AsCsSe2 (No. 61), Sn incorporated on the As sublattice (SnAs), in the growth limit that most favours this defect
functional: r2SCAN+rVV10 with HSE06 band edges
remark: further charges may be stable
formation energy with Fermi level at valence band top (charge 0): 0.89 eV
formation energy with Fermi level at valence band top (charge -1): 1.74 eV

HfZrO4 (Pc), Al on Zr's site next to La on Hf's site, an ordered alloy
functional: PBE0
remark: the host may rearrange around Al_Zr–La_Hf(+1); the host may rearrange around Al_Zr–La_Hf(0)
transition level above valence band (+1/0): 0.97 eV

Ca4In5Y(100) slab (No. 123), top layer In (out of 5 In), then Ca4Y and, on the other side, top layer 4 In (out of 5 In), then Ca4Y
functional: r2SCAN
mean surface energy: 0.97 J/m²
mean tensile surface stress averaged over directions: 0.5 N/m

BaCa6O(PO4)4 (R-3m), (01-12) surface, ending in BaO over 2 O, from the bulk band edges
functional: HSE06
ionization potential: 5.46 eV